Simulation summary

YInAlGaO6 (R3), -0.5% biaxial strain in the (0001) plane / PET-OMat-S (machine-learned potential) / energy difference ΔE with respect to the unstrained lattice: 0.671 meV atom⁻¹ / mean in-plane stress (negative in compression): -2.006 GPa
monoclinic In3AlN2As2 (Pm) / GGA-PBE / ΔHf: -0.21 eV per atom